## Cs2RbMgBr5 [Immm]
r2SCAN+rVV10 results
mh* along b: 0.67 m₀
effective mass of holes in the a direction: 18 m₀

## C10H14B2CdCl4N2O4 [No. 2]
r2SCAN+rVV10 results
effective mass of holes in the a direction: 1.0 m₀
mh* (4° from b*): 26 m₀

## TlMnSbS3 [No. 11]
r2SCAN+rVV10 results
effective hole mass along a direction tilted 3° from the normal to the a–b plane: 0.65 m₀
mh* along b: 1.5 m₀
effective mass of holes at 3° to the a-axis: 11 m₀

## Ba3GaAs3 [No. 62]
r2SCAN+rVV10 results
mh* along b: 0.36 m₀
mh* (∥ c): 1.4 m₀
effective mass of holes in the a direction: 4.1 m₀

## NaYPuBr6 [No. 163]
r2SCAN+rVV10 results
effective hole mass parallel to the ab plane: 48 m₀

## KCuPuTe3 [Cmcm]
r2SCAN+rVV10 results
mh* (∥ c): 1.4 m₀
effective mass of holes in the a direction: 1.7 m₀

## SrGeMoO5 [No. 15]
r2SCAN+U results
mh* (∥ c): 0.27 m₀
hole effective mass along a*: 27 m₀

## FrYS4 [No. 125]
r2SCAN+rVV10 results
effective hole mass parallel to the ab plane: 0.34 m₀

## SrCa2MnCl8 [No. 10]
r2SCAN+U+rVV10 results
hole eff. mass (2° from [101]): 2.0 m₀

## Rb2TlVOF5 [I4mm]
r2SCAN+U results
effective hole mass parallel to the ab plane: 27 m₀

## C14H16MgN2O12 [No. 2]
r2SCAN+rVV10 results
hole effective mass mh* at 17° from the (100) normal: 4.1 m₀
mh* (13° from c): 11 m₀

## Rb3Na(CO3)2 [No. 164]
r²SCAN results
effective hole mass parallel to the ab plane: 3.0 m₀

## RbVWO6 [No. 149]
r²SCAN results
effective hole mass parallel to the ab plane: 1.6 m₀
mh* (∥ c): 1.8 m₀

## Cs2O2 [No. 71]
r2SCAN+rVV10 results
mh* (∥ c): 1.3 m₀
mh* along b: 1.6 m₀
effective mass of holes in the a direction: 2.9 m₀

## Li5CoH8 [No. 65]
r²SCAN results
mh* (∥ c): 5.1 m₀
effective mass of holes in the a direction: 5.4 m₀
mh* along b: 7.5 m₀

## Co3Se4O10Cl2 [No. 12]
r2SCAN+U results
effective hole mass along a direction tilted 8° from the normal to the a–b plane: 1.7 m₀
mh* along b: 2.1 m₀
effective mass of holes at 8° to the a-axis: 8.9 m₀

## C2H4AgN5O5 [Cc]
r2SCAN+rVV10 results
effective hole mass mh parallel to [101]: 23 m₀
mh* (27° from c): 26 m₀
mh* along b: 49 m₀

## C13H13ClN2O2 [No. 4]
r2SCAN+rVV10 results
mh* along b: 9.3 m₀
effective mass of holes at 2° to the a-axis: 12 m₀

## Yb2Zn(SO4)2(TeO3)2 [P-1]
r²SCAN results
effective mass of holes at 11° to the a-axis: 2.3 m₀
hole eff. mass (4° from [111]): 9.5 m₀
hole eff. mass (8° from [01−1]): 47 m₀

## La6MgSn2S14 [No. 143]
r²SCAN results
effective hole mass parallel to the ab plane: 1.8 m₀
mh* (∥ c): 0.41 m₀

## KGeClF2 [No. 11]
r²SCAN results
effective mass of holes in the a direction: 0.54 m₀
mh* along b: 6.9 m₀
out-of-plane hole effective mass (⊥ ab): 18 m₀

## C14H16N8O4Pt [No. 2]
r2SCAN+rVV10 results
hole eff. mass (11° from [1−1−1]): 41 m₀

## Li2ErTmS4 [No. 10]
r²SCAN results
hole effective mass along a*: 0.45 m₀
mh* along b: 2.1 m₀
mh* (∥ c): 2.1 m₀

## Ba2HfSeS3 [No. 71]
r2SCAN+rVV10 results
mh* (∥ c): 0.58 m₀
mh* along b: 1.3 m₀
effective mass of holes in the a direction: 1.8 m₀